Calculated properties

With r²SCAN+rVV10, we obtain for I3Nb [C2/m] an elastic tensor component C44 of 9.1 GPa, an elastic tensor component C55 of 9.2 GPa, an elastic tensor component C66 of 9.1 GPa, an elastic tensor component C15 of 0.3 GPa, an elastic tensor component C25 of -0.1 GPa and an elastic tensor component C35 of -0.2 GPa.
Calculations on Ba2Se5V [Cm] with r²SCAN+rVV10 yield an elastic tensor component C11 of 67.7 GPa, an elastic tensor component C12 of 26.0 GPa, an elastic tensor component C13 of 17.4 GPa, an elastic tensor component C22 of 52.4 GPa, an elastic tensor component C23 of 25.6 GPa and an elastic tensor component C33 of 54.6 GPa.
Calculations on As2Ba2Mg2O [C2/m] with r2SCAN yield an elastic tensor component C46 of 5.1 GPa.
Calculations on Mg5O6Zn [C2/m] with r2SCAN yield an elastic tensor component C44 of 110 GPa, an elastic tensor component C55 of 110 GPa, an elastic tensor component C66 of 128 GPa, an elastic tensor component C15 of 24.3 GPa, an elastic tensor component C25 of -23.7 GPa and an elastic tensor component C35 of 0.2 GPa.
With r2SCAN, we obtain for C2MnSc2 [C2/m] an elastic tensor component C46 of -4.8 GPa.
With r²SCAN+rVV10, we obtain for IrNiSr6 [C2/m] an elastic tensor component C44 of 9.2 GPa, an elastic tensor component C55 of 15.8 GPa, an elastic tensor component C66 of 9.5 GPa, an elastic tensor component C15 of -4.0 GPa, an elastic tensor component C25 of 1.0 GPa and an elastic tensor component C35 of -1.9 GPa.
Calculations on AgSbTeO6 [P-31c] with r2SCAN yield an elastic tensor component C11 of 233 GPa, an elastic tensor component C12 of 127 GPa, an elastic tensor component C13 of 40.8 GPa, an elastic tensor component C33 of 65.4 GPa, an elastic tensor component C44 of 11.3 GPa and an elastic tensor component C15 of 2.3 GPa.
With r²SCAN+rVV10, we obtain for C12H28N6NiS2 [P-1] an elastic tensor component C24 of -2.4 GPa, an elastic tensor component C25 of -2.7 GPa, an elastic tensor component C26 of 4.6 GPa, an elastic tensor component C34 of 0.6 GPa, an elastic tensor component C35 of 2.4 GPa and an elastic tensor component C36 of 2.0 GPa.
With r2SCAN, we obtain for Hf4In2Zn [Cmmm] an elastic tensor component C11 of 177 GPa, an elastic tensor component C12 of 77.8 GPa, an elastic tensor component C13 of 37.2 GPa, an elastic tensor component C22 of 155 GPa, an elastic tensor component C23 of 70.4 GPa and an elastic tensor component C33 of 173 GPa.
Calculations on Ba2CaSrTe4 [P2/m] with r²SCAN+rVV10 yield an elastic tensor component C46 of 10.4 GPa.
Calculations on Ca2LaO6Ta [Pc] with r2SCAN yield an elastic tensor component C44 of 75.3 GPa, an elastic tensor component C55 of 65.0 GPa, an elastic tensor component C66 of 70.1 GPa, an elastic tensor component C15 of 0.1 GPa, an elastic tensor component C25 of -16.1 GPa and an elastic tensor component C35 of 16.4 GPa.
With r²SCAN+rVV10, we obtain for n-decane (C10H22) an elastic tensor component C45 of -0.4 GPa, an elastic tensor component C46 of 0.4 GPa and an elastic tensor component C56 of 0.3 GPa.
Calculations on SSb5Sr8 [I-4] with r²SCAN+rVV10 yield an elastic tensor component C11 of 76.1 GPa, an elastic tensor component C12 of 18.6 GPa, an elastic tensor component C13 of 15.9 GPa, an elastic tensor component C33 of 65.5 GPa, an elastic tensor component C44 of 11.7 GPa and an elastic tensor component C66 of 18.0 GPa.
Calculations on Mg2CuZn3 [R-3m] with r2SCAN yield an elastic tensor component C11 of 164 GPa, an elastic tensor component C12 of 47.7 GPa, an elastic tensor component C13 of 41.3 GPa, an elastic tensor component C33 of 176 GPa, an elastic tensor component C44 of 56.4 GPa and an elastic tensor component C14 of 12.3 GPa.
With r2SCAN, we obtain for CeO6Se2 [P21/c] an elastic tensor component C44 of 34.9 GPa, an elastic tensor component C55 of 21.0 GPa, an elastic tensor component C66 of 28.9 GPa, an elastic tensor component C15 of 8.2 GPa, an elastic tensor component C25 of 9.6 GPa and an elastic tensor component C35 of 3.8 GPa.
Calculations on Bi25GaO39 [P1] with r2SCAN yield an elastic tensor component C11 of 80.3 GPa, an elastic tensor component C12 of 27.6 GPa, an elastic tensor component C13 of 39.7 GPa, an elastic tensor component C22 of 84.5 GPa, an elastic tensor component C23 of 26.2 GPa and an elastic tensor component C33 of 92.0 GPa.
Calculations on B2CrO4 [C2/c] with r²SCAN+U (remark: elastically unstable) yield an elastic tensor component C46 of -83.9 GPa.
With r2SCAN, we obtain for LaMg2AuGa [I4mm] an elastic tensor component C11 of 84.3 GPa, an elastic tensor component C12 of 55.6 GPa, an elastic tensor component C13 of 53.5 GPa, an elastic tensor component C33 of 91.2 GPa, an elastic tensor component C44 of 30.8 GPa and an elastic tensor component C66 of 30.0 GPa.
Calculations on Sr4MnN4 [Pnma] with r2SCAN yield an elastic tensor component C11 of 67.8 GPa, an elastic tensor component C12 of 44.6 GPa, an elastic tensor component C13 of 31.9 GPa, an elastic tensor component C22 of 133 GPa, an elastic tensor component C23 of 40.1 GPa and an elastic tensor component C33 of 89.7 GPa.
With r²SCAN+rVV10, we obtain for BaHf4Te8 [R-3m] an elastic tensor component C11 of 77.9 GPa, an elastic tensor component C12 of 17.4 GPa, an elastic tensor component C13 of 14.9 GPa, an elastic tensor component C33 of 33.0 GPa, an elastic tensor component C44 of 14.1 GPa and an elastic tensor component C14 of -7.3 GPa.
With r²SCAN+rVV10, we obtain for Bi12Ni4Sr [Im-3] an elastic tensor component C11 of 123 GPa, an elastic tensor component C12 of 44.2 GPa and an elastic tensor component C44 of 18.2 GPa.
With r2SCAN, we obtain for Pd9ScTi2 [P4/mmm] an elastic tensor component C11 of 269 GPa, an elastic tensor component C12 of 142 GPa, an elastic tensor component C13 of 142 GPa, an elastic tensor component C33 of 267 GPa, an elastic tensor component C44 of 110 GPa and an elastic tensor component C66 of 112 GPa.
Calculations on Cs2GaH3O14P4 [P21/c] with r2SCAN yield an elastic tensor component C46 of 2.5 GPa.
With r2SCAN, we obtain for AuInP2 [C2/m] an elastic tensor component C44 of 28.2 GPa, an elastic tensor component C55 of 32.7 GPa, an elastic tensor component C66 of 36.0 GPa, an elastic tensor component C15 of 29.6 GPa, an elastic tensor component C25 of -16.1 GPa and an elastic tensor component C35 of 10.9 GPa.
Calculations on CuF11Hf2 [C2/c] with r2SCAN yield an elastic tensor component C44 of 25.8 GPa, an elastic tensor component C55 of 35.7 GPa, an elastic tensor component C66 of 67.6 GPa, an elastic tensor component C15 of -9.5 GPa, an elastic tensor component C25 of -9.0 GPa and an elastic tensor component C35 of -12.8 GPa.
With r²SCAN+rVV10, we obtain for AuBaScSe3 [P21/m] an elastic tensor component C44 of 27.7 GPa, an elastic tensor component C55 of 20.7 GPa, an elastic tensor component C66 of 42.2 GPa, an elastic tensor component C15 of -7.8 GPa, an elastic tensor component C25 of 1.3 GPa and an elastic tensor component C35 of 4.8 GPa.
Calculations on NbSiP [P4/nmm] with r2SCAN yield an elastic tensor component C11 of 333 GPa, an elastic tensor component C12 of 87.2 GPa, an elastic tensor component C13 of 83.9 GPa, an elastic tensor component C33 of 397 GPa, an elastic tensor component C44 of 52.6 GPa and an elastic tensor component C66 of 155 GPa.
With r²SCAN+rVV10, we obtain for GdH2NO5 [P21] an elastic tensor component C44 of 27.9 GPa, an elastic tensor component C55 of 24.8 GPa, an elastic tensor component C66 of 51.3 GPa, an elastic tensor component C15 of -6.8 GPa, an elastic tensor component C25 of 1.6 GPa and an elastic tensor component C35 of -13.9 GPa.
With r2SCAN, we obtain for Ga5PdRu4 [P4/mmm] an elastic tensor component C11 of 312 GPa, an elastic tensor component C12 of 161 GPa, an elastic tensor component C13 of 154 GPa, an elastic tensor component C33 of 321 GPa, an elastic tensor component C44 of 94.3 GPa and an elastic tensor component C66 of 111 GPa.
With r2SCAN, we obtain for In2NiTb [Cmcm] an elastic tensor component C11 of 141 GPa, an elastic tensor component C12 of 57.4 GPa, an elastic tensor component C13 of 87.8 GPa, an elastic tensor component C22 of 137 GPa, an elastic tensor component C23 of 54.7 GPa and an elastic tensor component C33 of 132 GPa.
With r²SCAN+rVV10, we obtain for Nb(S2)(P2S6) [Cmce] an elastic tensor component C11 of 80.5 GPa, an elastic tensor component C12 of 23.0 GPa, an elastic tensor component C13 of 4.4 GPa, an elastic tensor component C22 of 27.0 GPa, an elastic tensor component C23 of 6.0 GPa and an elastic tensor component C33 of 11.2 GPa.
Calculations on TiF4 [C2/c] with r²SCAN+rVV10 yield an elastic tensor component C46 of -3.8 GPa.